Calculated properties

Crystal; Symmetry; Case; Theory; Result; experiment
Co3GeSi5; P4/nmm; -; DFT (r2SCAN); magnetic moment per atom 0.00 μB per atom; -
cubic Sr2RuH6; Fm-3m; -; DFT (r2SCAN); high-frequency dielectric constant ε∞ (r2SCAN) 4.03; -
3R-CuAlO2; -; temperature: 300, grain: 20; r2SCAN+U; lattice thermal conductivity along the c axis at 300 K (BTE, r2SCAN+U) 67.11 W/mK; thermal conductivity 3.5 W/(m K) (delafossite, 298 K)
orthorhombic CaRuO4; Pbcn; -; DFT (r2SCAN); K0 86 GPa; -
orthorhombic Pb2MgWO6; Pnma; -; DFT (r2SCAN); "density 9.14 g cm⁻³; decomposition energy (negative if stable) -4 meV per atom; cohesion energy 5.34 eV/atom"; Pb2MgWO6 (C2221): density 9190 kg/m³, or 9.19 g/cm³
rhombohedral Cs2NaPt3RhTe6; R-3m; temperature: 300, bands: hse06, carriers: holes, doping: 19; strained cells' levels (r2SCAN, without spin-orbit coupling); deformation potential constant for holes 1.7 eV; -
Al2BiAs; I-42d; -; phonons at Γ and the response to a field (r2SCAN+rVV10); "DC dielectric constant specified in the AMSET settings 13.0; effective energy of the polar optical phonons 38 meV"; -
hexagonal ordered Hg0.25Cd0.75Se; P63mc; -; r2SCAN+rVV10; highest principal lattice thermal conductivity (LTC) at 300 K from an r2SCAN phonon BTE calculation 1.34 W/mK; -
PbO2; I4/m; -; DFT (r2SCAN); K0 74 GPa; PbO2 (P42/mnm): bulk modulus 170 GPa
orthorhombic TlBaO3; Imma; -; r2SCAN, quasi-harmonic to first order; "mean linear thermal expansion coefficient at 300 K from r2SCAN 15.4 ppm/K; mean linear CTE (300–1000 K, r2SCAN) 17.3 ppm/K; average Grüneisen parameter at 300 K (r2SCAN) 1.98; thermal pressure coefficient αK_T at 300 K calculated with r²SCAN 4.66 MPa/K"; -
Ba4Y3AgAl4O15; Cmc21; -; Boltzmann equation in r2SCAN; "off-diagonal share of κ_lat at 300 K with the r2SCAN meta-GGA 50 %; max-to-min anisotropy ratio of the phonon thermal conductivity at 300 K from r²SCAN BTE calculations 1.22; worst-direction phonon thermal conductivity kph at 300 K (Boltzmann transport, r2SCAN) 1.01 W/mK; mean relative phonon linewidth at 300 K (r2SCAN) 3.6 %; mean κ_lat at T = 300 K obtained by solving the phonon Boltzmann equation with r2SCAN force constants 1.14 W/mK"; -
trigonal HfTa11C6; P31m; -; DFT (r2SCAN); magnetic moment per atom 0.00 μB per atom; -